BaO4Br2 (Ccce) / DFT (r2SCAN) / E_form -0.9 eV atom⁻¹
Zr2MoAu (Fm-3m, no. 225) / WC (remark: doubtful: it includes the strain energy of another functional's geometry) / E_form -0.3 eV atom⁻¹
Zr2AuGa (Pmm2, no. 25) / DFT (r2SCAN) / E_form -0.5 eV atom⁻¹
ScAlSn (Cmcm, no. 63) / WC / E_form -0.5 eV atom⁻¹
ZrTaFe2 (P4/mmm, no. 123) / DFT (r2SCAN) / E_form 0.0 eV atom⁻¹
Na2TlInBr4 (P2/m) / r2SCAN+rVV10 (remark: doubtful: it includes the strain energy of another functional's geometry) / E_form -1.4 eV atom⁻¹
BaAgGa3 (I4mm) / hybrid DFT (HSE06) (remark: doubtful: it includes the strain energy of another functional's geometry) / E_form -0.4 eV atom⁻¹
Cs3KAuI2Cl (Pm) / rev-vdW-DF2 (remark: doubtful: it includes the strain energy of another functional's geometry) / E_form -1.5 eV atom⁻¹
LaGaOS2 (Pbcm, no. 57) / r2SCAN+D3(BJ)-ATM / E_form -2.2 eV atom⁻¹
V2WTa2 (R-3m, no. 166) / vdW-DF-cx (remark: doubtful: it includes the strain energy of another functional's geometry) / E_form 0.0 eV atom⁻¹
CaAl2As2 (R-3m, no. 166) / DFT (r2SCAN) / E_form -0.8 eV atom⁻¹
TiMoN2 (Pmmn) / PET-OMat-S (machine-learned potential) / E_form -1.1 eV atom⁻¹
SrAgPt2Sn (I-4m2) / GAM / E_form -0.3 eV atom⁻¹
PtCuPS2 (Cmc21, no. 36) / DFT (LDA) / E_form -0.6 eV atom⁻¹
ordered Ga1.5Al0.5AsBi (Cmm2, no. 35) / DFT (r2SCAN) / E_form -0.2 eV atom⁻¹
Y2GeMoO8 (I-4, no. 82) / DFT (r2SCAN) / E_form -2.9 eV atom⁻¹
HfNbMo2N4 (P3m1, no. 156) / r2SCAN+rVV10 / E_form -0.9 eV atom⁻¹
Sc2Te (I4/mmm, no. 139) / r2SCAN+SOC / E_form -0.9 eV atom⁻¹
ordered Ga0.8Al0.2As0.2P0.8 (R3m, no. 160) / SOGGA (remark: doubtful: it includes the strain energy of another functional's geometry) / E_form -0.4 eV atom⁻¹
Mg4GeSe4S (Cm, no. 8) / DFT (r2SCAN) / E_form -1.2 eV atom⁻¹
VHf2MoC4 (Pmmm) / DFT-PBEsol / E_form -0.5 eV atom⁻¹
Ni2Si3 (P63/mmc, no. 194) / AM05 / E_form -0.5 eV atom⁻¹
H2As2ZrO6 (P-3m1, no. 164) / DFT (LDA) / E_form -1.7 eV atom⁻¹
Sn3Se4Te2 (P3m1, no. 156) / r2SCAN+D3(BJ) / E_form -0.3 eV atom⁻¹
ordered Cd0.125Hg0.375Zn0.5Se (P3m1, no. 156) / DFT (r2SCAN) / E_form -0.6 eV atom⁻¹
SnPb3 (R3m, no. 160) / DFT-PBEsol / E_form 0.3 eV atom⁻¹
ZnIn4Sb4S (R3m) / DFT (r2SCAN) / E_form -0.3 eV atom⁻¹
K2NaBi (F-43m) / hybrid DFT (HSE06) / E_form -0.4 eV atom⁻¹
Cd3BiClI2 (Pm, no. 6) / DFT (r2SCAN) / E_form -0.6 eV atom⁻¹
Zr2NbVN4 (Pmm2, no. 25) / PET-OMat-S (machine-learned potential) / E_form -1.3 eV atom⁻¹
CaBiSbF8 (Cm, no. 8) / LAK (remark: doubtful: it includes the strain energy of another functional's geometry) / E_form -3.1 eV atom⁻¹
CaZrTeO6 (P312, no. 149) / DFT-PBEsol / E_form -2.4 eV atom⁻¹